Simulation summary

Compound & Case & Functional & Remark & Energy of the transition state relative to the final state [eV] & Total-energy change from initial to final state [eV] \\
\hline
silicon dangling bond with three silicon back bonds near the interface of HfO2 on SiO2/Si(001) & 0.6 Å into the Si from interface 4, the lower (001) face of Si against SiO2, total charge 0, reaction: Si-H → bare Si + H on a nearby anion & r²SCAN & one path at one site in one model; the products have a lower arrangement; the same calculation in HSE06 missed its lab check & 0.18 & 2.10 \\